Computed values

* the gas-phase dissociative electron attachment e⁻ + GaHI2 → GaI2 + H⁻: PBE0-D3(BJ)//ωB97X-D3(BJ) (remark: not checked against measurements) thermochemical threshold at 0 K 2.31 eV
* clean wurtzite ZnO(10-10) surface, reaction Zn(SCH3)2* + 2 H* (on O) → Zn vacancy holding 2 H + Zn(SCH3)2(g) at a top Zn atom (originally bonded to 3 O), 1.34 nm² supercell: ωB97M-V//r²SCAN+rVV10 (remark: not checked against measurements; a state may be metastable) energy change on desorption of the etch product 3.63 eV